{"compound": "AuHgI3", "space_group": "Cc", "system": "spin-restricted", "method": "r2SCAN+rVV10", "formation enthalpy [eV per atom]": -0.16}
{"compound": "Cl4GdLi", "space_group": "I4_1/a", "method": "r2SCAN+rVV10", "formation enthalpy [eV per atom]": -2.49}
{"compound": "Mo2Rb5S10Sc3", "space_group": "C2/m", "method": "r2SCAN", "formation enthalpy [eV per atom]": -1.58}
{"compound": "EuIn2Pt", "space_group": "Cmcm", "method": "r2SCAN", "formation enthalpy [eV per atom]": -0.83}
{"compound": "LuNbO4", "space_group": "P4/nbm", "method": "r2SCAN", "formation enthalpy [eV per atom]": -3.41}
{"compound": "B2Er2Ir5", "space_group": "R-3m", "method": "PBE", "formation enthalpy [eV per atom]": -0.75}
{"compound": "(H3O)Cl3", "space_group": "R3m", "method": "r2SCAN+rVV10", "formation enthalpy [eV per atom]": -0.70}
{"compound": "OsPTi", "space_group": "Ima2", "method": "PBE", "formation enthalpy [eV per atom]": -0.84}
{"compound": "Ru2Si2Th", "space_group": "P4/nmm", "method": "r2SCAN", "formation enthalpy [eV per atom]": -0.85}
{"compound": "Co3RhS8", "space_group": "R-3", "method": "r2SCAN", "formation enthalpy [eV per atom]": -0.50}
{"compound": "K2Pd3Pb4", "space_group": "R-3m", "method": "r2SCAN", "formation enthalpy [eV per atom]": -0.25}
{"compound": "InLi2Mg", "space_group": "Fm-3m", "method": "r2SCAN", "formation enthalpy [eV per atom]": -0.27}